Crystal, Space group, Case, Theory, Remark, Result
MoCrS4, P-6m2, "+2.4% biaxial strain in the (0001) plane, other dimensions held", DFT (LDA), -, calculated electronic band gap 0.00 eV
Li₅Co₂Fe₅O₁₂, "C2, No. 5", -, PBE+U, -, a 5.204 Å; lattice parameter b 8.917 Å; unit cell dimension c 9.848 Å; conventional-cell β 99.70 degrees
MgY2S4, P-6m2, on the lattice of MgY2Se4, PET-OMat-S (machine-learned potential), without LO-TO splitting, highest phonon wavenumber at q = 0 (without LO–TO splitting) 366 cm⁻¹
Cs2ZnS2O6, R-3m, -, MACE-MPA-0+D3(BJ) (machine-learned potential), -, softest optical mode frequency at q = 0 (negative if unstable) 76.36 cm⁻¹
MgS, "P6₃mc, No. 186", "ε_[11̄00] = -0.5%, uniaxial", DFT-PBE, -, calculated electronic band gap 3.39 eV
Au₂BiGaO₄, "P3̄m1, No. 164", -, DFT-r2SCAN, -, electron band mass 0.46 m_0
VCo₃Si₈, "Cmmm, No. 65", -, DFT-PBEsol, -, volume 13.2 Å3/atom
LuNbO₂Se₂, "P4̄m2, No. 115", -, DFT (LDA), doubtful, density of states N(E) averaged over approximately EF ± 0.2 eV 0.290 states/eV per atom
Eu₃FeO, "Pm3̄m, No. 221", (110) plane strained biaxially by -1%, DFT-PBE, -, magnetization M 4.74 μB/atom
ordered W₀.₅Mo₀.₅S₂, -, ultrathin sheet, DFT-PBEsol, -, a 3.144 Å; lattice parameter b 5.445 Å; mean NN distance 2.394 Å; thickness between the outermost atoms 3.126 Å; shortest S nearest-neighbour distance 2.392 Å; d_max from S to its first coordination shell 2.398 Å
Ir₂Co₃Ni, "C2/m, No. 12", "ε_[001] = -1.2%, uniaxial", DFT-PBEsol, -, d_max from Ir to its first coordination shell 2.633 Å; mean ε_trans 0.311 %
PtMoS2Te2, P-6m2, -, PBE+D3(BJ), -, density 8.154 g/cm^3; mean NN distance 2.576 Å; a 3.474 Å; unit cell dimension c 11.89 Å; mean Pt-site bond distance (CN = 6) 2.444 Å
HfTi3O8, C2/m, +2.25% shear strain between [100] and [010], B3LYP, -, calculated electronic band gap 3.70 eV
TaWRu2, Pmmm, -, PET-OMat-S (machine-learned potential), -, Voigt–Reuss–Hill shear modulus 74.96 GPa; E_VRH 205.5 GPa
InAlPSb, "R3m, No. 160", -, DFT-r2SCAN, -, density of states N(E) averaged over approximately EF ± 0.2 eV 0.028 states/eV per atom
Sn₃SSe₅, -, "ultrathin sheet, under an in-plane biaxial strain of +2%", DFT-r2SCAN, doubtful, ionisation energy 6.50 eV